DFT results

neutral F atom interacting with a neutral Xe atom in vacuum, lowest state found, head-on (180° c.m. scattering), c.m. energies
functional: scalar-relativistic Hartree-Fock
remark: not checked against measurements
distance of closest approach (at 3 eV): 1.789 Å
distance of closest approach (at 10 eV): 1.455 Å
distance of closest approach (at 30 eV): 1.209 Å
distance of closest approach (at 100 eV): 0.961 Å
distance of closest approach (at 300 eV): 0.728 Å
distance of closest approach (at 1000 eV): 0.4927 Å

SiI₂CH₃_ads → SiICH₃_ads + I_ads on silicon-terminated tetragonal WSi₂(112)
functional: optB88-vdW//rev-vdW-DF2
remark: not checked against measurements
reaction energy (each species adsorbed separately): -0.40 eV

oxygen-transfer redox reaction MoO₂Cl₂(g) + CO(g) → MoOCl₂(g) + CO₂(g)
functional: PBE0-D3(BJ)//ωB97X-D3(BJ)
remark: the same calculation in ωB97M-V missed its lab check on transition metals' reaction enthalpies
reaction enthalpy at 298 K: 15.0 kJ/mol

polar orthorhombic (Pca21) HfO₂ with Al on 12.5% of the cation sites and Ta on 12.5% of the cation sites, σ = 0, single SQS configuration, Hf₂₄Al₄Ta₄O₆₄
functional: r2SCAN+rVV10
remark: not checked against measurements
calculated band gap (counting any defect levels): 4.2 eV

single O₂ molecule in an interstitial position in amorphous 1:5 In-Zn oxide, at a site beside a void where it rests at charge 0 as a triplet O2 molecule, with O bonded to In at 2.62 Å, and O bonded to Zn at 2.44 Å
functional: DD-PBE0
remark: a learned potential made the glass; not checked against measurements, and a related check on crystals missed; one site in one model; includes a lasting rearrangement of the glass
effective correlation energy U: 1.02 eV

the aqueous oxidation of the Si-Ge bond of Si(OH)3-GeH3 (a cluster model of SiGe) by H2O2, 3 further explicit waters, etchant at 1 mol/L, multistep oxidation
functional: r2SCAN-D4/SMD//B3LYP-D4
remark: this method missed its lab check
Gibbs energy of the reactant complex relative to the separated reactants (25 °C): 16.4 kJ/mol
Gibbs energy of the intermediate relative to the separated reactants (adduct, 25 °C): 54.3 kJ/mol
Gibbs energy of the second transition state relative to the separated reactants (Ge-O forms, Si-Ge breaks, O-O breaks and 2 H transfers, 25 °C): 47.7 kJ/mol
Gibbs energy of the product complex relative to the separated reactants (25 °C): -452.3 kJ/mol

β-Si3N4 in P63/m, interstitial O, charge +1, spin 1/2, about C1 symmetry, nucleus: Si with 4 N at 1.69 to 1.80 Å, 1.8 Å from the atom with the most spin, the lower in isotropic coupling's size of 2 such
functional: HSE06
net spin on the atom (in its Voronoi cell): 0.005 electrons
net s spin on the atom (in its PAW sphere): -0.002 electrons
net p spin on the atom (in its PAW sphere): -0.005 electrons
net d spin on the atom (in its PAW sphere): 0.005 electrons

cluster of 4 Ag atoms on Ag(111), unreacted on the surface
functional: r2SCAN+rVV10
remark: this method missed its lab check
energy of the heaped or upright form less the flat-lying form: 0.58 eV

clean cobalt (0001) surface, ordered monolayer of the thiol C11H24S (R-SH → RS* + ½ H2, R = undecyl)
functional: rev-vdW-DF2
remark: not checked against measurements; a small difference, which magnifies errors
reaction energy per added molecule (on going from 3.81 to 4.76 per nm², negative if favourable): -2.6 eV
reaction energy per added molecule (on going from 4.76 to 5.44 per nm², negative if favourable): -2.7 eV

isolated slab with 6 metal-atom layers built from bulk antipolar Pbca Hf₀.₅Zr₀.₅O₂ in the (010) orientation, (hkl) in the 10.0 × 5.2 × 5.1 Å cell setting, Hf/Zr ordered in alternate planes, in-plane εxx = εyy = +1.5%, no adsorbates
functional: one-shot HSE06 on r2SCAN+rVV10 orbitals and geometries
remark: not checked against measurements
surface energy (mean of both faces, relative to the equally strained crystal): 1.5 J/m2
energy relative to the bulk monoclinic (P21/c) phase without strain: 481.7 meV per cation
energy of the equally strained crystal that it was cut from relative to the bulk monoclinic (P21/c) phase without strain: 73.3 meV per cation

WOCl₃ on W(110)
functional: detailed balance with unit sticking on optB88-vdW//rev-vdW-DF2
remark: the same calculation in rev-vdW-DF2 missed its lab check on binding energies
log10 of the desorption rate constant in s⁻¹ (200 °C): -33.2
log10 of the desorption rate constant in s⁻¹ (300 °C): -24.1
log10 of the desorption rate constant in s⁻¹ (400 °C): -17.7

bare Mo(110) surface, C atom (in C6H14N; bonded to 3 H and C; one of 4 alike) of the adsorbed product of the step SiH3(NiPr2) → SiH3* + NiPr2*, coverage = 0.89/nm2
functional: RPBE ΔSCF on r2SCAN+rVV10 geometries
remark: its lab check passed, but had no case like this; the product may have lower forms
core-level C 1s binding energy (from the Fermi level, calibrated to one measured line): 284.99 eV

α-Al2O3 in R-3c, P on O's site, net spin 0 μB at charge +3 and 1 μB at charge +2, in a metastable form at charge +2
functional: HISS
remark: it has rearranged away from the named sites; one charge is never the lowest (negative U)
mass-weighted displacement ΔQ between the charge states (+3/+2): 4.05 amu^½ Å
largest displacement of an atom between the charge states (+3/+2): 0.61 Å

alpha-quartz silicon(IV) oxide, V_O-Mg_Si, ground-state structure at each charge state q
functional: HSE06
remark: the supercell may bias an open shell's anisotropy; not checked against measurements
lowest principal value of the elastic dipole (positive if it expands the crystal) (charge -1, Fermi level at the valence band top): 0.0 eV
middle principal value of the elastic dipole (positive if it expands the crystal) (charge -1, Fermi level at the valence band top): 2.9 eV
highest principal value of the elastic dipole (positive if it expands the crystal) (charge -1, Fermi level at the valence band top): 8.2 eV

iridium in Fm3̄m, Nb_Ir defect
functional: r²SCAN
relaxation volume (216-site supercell): 2.9 Å³
distance from the defect atom to the nearest Ir atom: 2.72 Å
Bader charge of the Nb defect atom: 1.64 e

pristine p(2×2)-reconstructed Si(100) with buckled dimers, surface Si atom (bonded to 3 Si, and to Cl of the adsorbate; 0.4 Å below the adsorbate-free surface's top heavy atom) beside intact adsorbed Si2Cl6, coverage = 0.85/nm2
functional: PBEsol ΔSCF on r2SCAN+rVV10 geometries
remark: its lab check passed, but had no case like this; at best metastable, as a reacted form is lower
core-level Si 2p3/2 binding energy (from the vacuum level of the adsorbate-free surface, calibrated to one measured line): 105.24 eV
core-level Si 2p3/2 binding-energy shift (relative to the substrate's own line): 0.90 eV